{"compound": "adsorbed WCl5 on rutile TiO2(110) after fluorination to 5.2 terminal plus 5.2 bridging F per nm²", "system": "molecularly adsorbed at 0.87 per nm²", "method": "r²SCAN+rVV10", "remark": "a self-trapped state could be lower; the gap nearly closes, so it's sensitive to the cell and method; the surface is metastable, as it has a lower form", "shortest adsorbate–surface W–F distance [Å]": 2.01, "largest Δd(W-Cl) on adsorption [Å]": 0.051}